DFT results

1. SiO2(101) (α-cristobalite, 4.9 single silanols/nm²), band of the O-H stretch of OH bonded to Hf (the lower in wavenumber of 2 such; one mode per cell) at the reacting site after the step Hf-O-H* + Ti(OMe)4 → Hf-O-Ti(OMe)3* + MeOH (earlier: HfCl4 binds at O-H and loses Cl as HCl, then H2O replaces the grafted group's Cl with OH, releasing HCl (three times)), supercell cross-section 1.6 nm²: rev-vdW-DF2 (remark: not checked against measurements; the product may have lower forms) infrared intensity (per cell, field normal to the surface) 3.0 km/mol